When a surface Rh atom (bonded to 9 Rh, and to N of the adsorbate; 0.1 Å above the adsorbate-free surface's top heavy atom) beside intact adsorbed HNEtMe on clean Rh(111) surface (surface concentration Γ = 1.01 nm⁻²) is calculated with RPBE ΔSCF on r2SCAN+rVV10 geometries (remark: its lab check passed, but had no case like this), the core-level Rh 3d5/2 binding energy (from the Fermi level, calibrated to one measured line) is 307.10 eV and the core-level Rh 3d5/2 binding-energy shift (relative to the substrate's own line) is -0.12 eV.